Calculated properties

As1 Cu1 Ir1 O6 in C2/c by r2SCAN+U → zz component of the Ir electric-field-gradient tensor in its principal axis system 8.80 ×10²¹ V/m², Ir quadrupolar asymmetry parameter η$_{Q}$ 0.26
Ir1 V9 in C2/m by DFT (r2SCAN) → zz component of the Ir electric-field-gradient tensor in its principal axis system 2.47 ×10²¹ V/m², Ir quadrupolar asymmetry parameter η$_{Q}$ 0.05, magnitude of e²qQ/h at the Ir site 48.8 MHz, highest nuclear quadrupole resonance frequency of iridium 24.4 MHz
monoclinic NiP2 in C2/c by HSE06 with spin–orbit coupling → σ/τ at zero doping and T = 600 K 0.00022 ×10¹⁸ per Ω m s, σ/τ at zero doping and T = 900 K 0.015 ×10¹⁸ per Ω m s
NaEuHfNbO6 in F-43m by r2SCAN+U → magnetic ordering (Curie) temperature 3.2 K, magnetic transition temperature (MFA) 4.0 K, Θ$_{CW}$ 4.0 K, energy span of the magnon dispersion 0.39 meV, spin-wave stiffness 1.6 meV Å², exchange stiffness constant 0.03 pJ/m
O13 P3 Sr5 in P6$_{3}$/m, temperature: 300 K by DFT (r2SCAN) → Γ$_{4ph}$ as a percentage of Γ$_{total}$ for heat-carrying phonons 10, percentage of κ$_{lat}$ carried by phonon coherences 36
ZnO (zinc monoxide) in R3m by GW (G₀W₀@r2SCAN) → calculated E$_{gap}$ 3.0 eV [experiment: ZnO (wurtzite, P63mc): band gap = 3.4 eV (300 K)]
monoclinic zirconium(IV) oxide in P2$_{1}$/c, (Ta$_{Zr}$ + v$_{O}$) complex by hybrid DFT (HSE06) → acceptor level (0/-) below E$_{c}$ 0.39 eV, transition level (-/3-) below E$_{c}$ 0.08 eV
Au1 Ni2 Pt8 in C2/m by r2SCAN with spin–orbit coupling → Ni orbital moment for magnetization along the b axis 0.003 Bohr magnetons, Au orbital moment for magnetization along the b axis 0.003 Bohr magnetons, Ni orbital moment for magnetization along [0.01 0 1] 0.014 Bohr magnetons, Au orbital moment for magnetization along [0.01 0 1] 0.006 Bohr magnetons
SrSi2-type barium silicide by DFT (r2SCAN) → Ba RMS displacement per axis at 298 K 0.100 angstrom, Si RMS displacement per axis at 298 K 0.089 angstrom
Ba2 Cu3 Na1 S5 in C2/m, geometry optimized with r2SCAN by G₀W₀@r2SCAN, plus r2SCAN's shift by spin-orbit coupling → calculated direct band gap 2.49 eV
Ca5 In2 N4 in Cmce by DFT (r2SCAN) → volume per atom 19 Å³/atom
Mg6PtIn2 in P-62m by DFT (r2SCAN) → zz component of the Pt electric-field-gradient tensor in its principal axis system 13.2 ×10²¹ V/m², Pt quadrupolar asymmetry parameter η$_{Q}$ 0.00